Within r2SCAN+rVV10, Mg3SnCl8 (R-3m) is found to have a V/N of 24 A^3/atom.
Within r2SCAN meta-GGA, Zr2ON2 (P1) is found to have an elastic tensor component C11 of 346 GPa, an elastic tensor component C12 of 140 GPa, an elastic tensor component C13 of 144 GPa, an elastic tensor component C22 of 346 GPa, an elastic tensor component C23 of 148 GPa and an elastic tensor component C33 of 349 GPa.
The Mössbauer hyperfine parameters of 237Np in Ba₂CdNpS₅ (No. 36) was studied in r2SCAN+rVV10, where its Np isomer shift δ (vs. NpAl₂) equals -2 mm/s.
MnCuSb₂ (No. 164) was studied in r2SCAN meta-GGA, where its enthalpy of formation equals -0.1 eV/atom.